Computed values

Crystal  Space group  Case  Method  Result  experiment
orthorhombic HfTi3N4  Pmmm  P replacing N (site 2 of 3), 12.5% P  DFT (PBEsol)  lattice parameter a 3.073 Å; b-axis lattice constant 4.453 Å; c-axis lattice parameter 6.227 Å; average bond length at the dopant site (6 nearest neighbors) 2.370 Å; atomic volume change ΔΩ/Ω_0 7.652 %  -
tetragonal zirconium monosulfide (ZrS)  P4/nmm  -  DFT-LDA  lattice parameter a 3.556 Å; c-axis lattice parameter 5.358 Å; ρ_calc 6.044 g cm⁻³; average nearest-neighbour interatomic distance 2.575 Å; smallest interatomic separation 2.575 Å  a = 3.55, c = 6.31 Å (tetragonal)